Computed values

## intermediate in the gas-phase exchange of ligands between Sc(CH₃)Br₂ and Al(CH₃)₃ to give Sc(CH₃)₂Br and Al(CH₃)₂Br, singlet state, after bond formation but before bond cleavage
ωB97X-D3(BJ) results
Al–Br separation for the bond created by the reaction: 2.51 Å
Al-Br Mayer bond order (bond formed by the reaction): 0.47